Computed values

ZrTiAg (space group I4mm, No. 107)
functional: DFT (r2SCAN)
elastic modulus c11: 177 GPa
elastic modulus c12: 61.9 GPa
elastic modulus c13: 98.5 GPa
elastic modulus c33: 147 GPa
elastic modulus c44: 68.3 GPa
elastic modulus c66: 35.6 GPa

NdRuSn3 (space group Pm-3n)
functional: DFT (r2SCAN)
elastic modulus c11: 150 GPa
elastic modulus c12: 71.5 GPa
elastic modulus c44: 40.0 GPa

AgBi₂RhO₆ (space group R3, No. 146)
functional: DFT (r2SCAN)
elastic modulus c15: 5.8 GPa

Ag₂InBS₄ (space group I4̄, No. 82)
functional: DFT (r2SCAN)
elastic modulus c16: 0.5 GPa

RhBi2 (space group C2/m)
functional: r²SCAN+rVV10
elastic modulus c11: 58.5 GPa
elastic modulus c12: 36.4 GPa
elastic modulus c13: 27.2 GPa
elastic modulus c22: 91.9 GPa
elastic modulus c23: 57.6 GPa
elastic modulus c33: 82.4 GPa

ScZr₂Ni (space group Cmcm, No. 63)
functional: DFT (r2SCAN)
elastic modulus c11: 153 GPa
elastic modulus c12: 55.1 GPa
elastic modulus c13: 71.8 GPa
elastic modulus c22: 119 GPa
elastic modulus c23: 72.2 GPa
elastic modulus c33: 137 GPa

Sc5NSe4 (space group I4/m)
functional: DFT (r2SCAN)
elastic modulus c11: 155 GPa
elastic modulus c12: 51.5 GPa
elastic modulus c13: 37.9 GPa
elastic modulus c33: 210 GPa
elastic modulus c44: 45.2 GPa
elastic modulus c66: 42.5 GPa

thallium(I) tetrafluoroborate (TlBF₄) (space group Pnma, No. 62)
functional: DFT (r2SCAN)
elastic modulus c44: 2.5 GPa
elastic modulus c55: 7.2 GPa
elastic modulus c66: 9.3 GPa

Sr₃Al₂Si₄ (space group C2/m, No. 12)
functional: DFT (r2SCAN)
elastic modulus c11: 75.2 GPa
elastic modulus c12: 49.1 GPa
elastic modulus c13: 23.2 GPa
elastic modulus c22: 131 GPa
elastic modulus c23: 15.9 GPa
elastic modulus c33: 125 GPa

C21H44LiN3Si2 (space group P1)
functional: r²SCAN+rVV10
elastic modulus c11: 13.6 GPa
elastic modulus c12: 7.5 GPa
elastic modulus c13: 5.4 GPa
elastic modulus c22: 18.0 GPa
elastic modulus c23: 3.9 GPa
elastic modulus c33: 17.5 GPa

YZn₁₁Ge (space group C2/m, No. 12)
functional: DFT (r2SCAN)
elastic modulus c11: 113 GPa
elastic modulus c12: 59.6 GPa
elastic modulus c13: 63.4 GPa
elastic modulus c22: 153 GPa
elastic modulus c23: 62.7 GPa
elastic modulus c33: 152 GPa

SrMnZrN₃ (space group P2₁/m, No. 11)
functional: DFT (r2SCAN)
elastic modulus c46: 26.9 GPa

AgCu(SeO₄)₂ (space group P1̄, No. 2)
functional: DFT (r2SCAN)
elastic modulus c24: 22.1 GPa
elastic modulus c25: 11.7 GPa
elastic modulus c26: 12.2 GPa
elastic modulus c34: 16.8 GPa
elastic modulus c35: 14.7 GPa
elastic modulus c36: 11.5 GPa

CoSeO₃·H₂O (space group P2₁/c, No. 14)
functional: r²SCAN+U+rVV10
elastic modulus c11: 106 GPa
elastic modulus c12: 16.6 GPa
elastic modulus c13: 33.8 GPa
elastic modulus c22: 32.6 GPa
elastic modulus c23: 12.1 GPa
elastic modulus c33: 120 GPa

NiTiSnS₃ (space group P2₁/m, No. 11)
functional: DFT (r2SCAN)
elastic modulus c44: 33.1 GPa
elastic modulus c55: 22.3 GPa
elastic modulus c66: 21.5 GPa
elastic modulus c15: 5.3 GPa
elastic modulus c25: 2.1 GPa
elastic modulus c35: 30.1 GPa

C28H34CdN6O10 (space group P-1)
functional: r²SCAN+rVV10
elastic modulus c11: 27.5 GPa
elastic modulus c12: 16.1 GPa
elastic modulus c13: 14.5 GPa
elastic modulus c22: 32.2 GPa
elastic modulus c23: 19.9 GPa
elastic modulus c33: 26.1 GPa